Simulation summary

NiCu2Zn3 (P-3m1), (10-10) surface, 7.1 Å film by HSE06 -> calculated energy gap 0.00 eV
Ca3Cu4Ga4(001) (No. 217), 11.1 Å film by r2SCAN+D4 -> calculated energy gap 0.00 eV
Mo2Sb3 (C2/m), (100) surface, 5.9 Å film by HSE06 -> calculated energy gap 0.00 eV
Sc2TaNbGe2, (001) slab, about 15 Å thick, with Ti for the outermost Sc by HSE06 -> calculated energy gap 0.00 eV
Sc2InN (No. 63) by r²SCAN -> calculated energy gap 0.00 eV
In5Ge, (010) slab, about 8 Å thick, with Al for the outermost In by HSE06 -> calculated energy gap 0.00 eV
InGa2Sn(101) (No. 129), 12.3 Å film by HSE06 -> calculated energy gap 0.00 eV
Sc5SiS4(110) (No. 87), 5.8 Å film by HSE12s -> calculated energy gap 0.00 eV
Sc3GaO (P63/mmc), (10-10) surface, 15.8 Å film by r2SCAN+rVV10 -> calculated energy gap 0.00 eV
Co8Mn3AlGa4 (No. 221) by HSE06 -> calculated energy gap 0.00 eV
Mg5Y(101) (No. 123), 16.7 Å film by r²SCAN -> calculated energy gap 0.00 eV
InAl2NAs2(11-20) (No. 156), 5.8 Å film by N12-SX -> calculated energy gap 1.36 eV